Calculated properties

a single Au adatom on a 3% biaxially compressed Au(111) surface was studied in r2SCAN+rVV10, where its distance to the nearest Au atom (at its lowest site) equals 2.70 Å, its height above the clean surface's outermost atom (at its lowest site) equals 2.05 Å, its Bader charge (at its lowest site) equals -0.05 e, its magnitude of its Hirshfeld spin moment (at its lowest site) equals 0.00 μB and its energy in the hcp hollow less that in the fcc hollow equals 0.009 eV.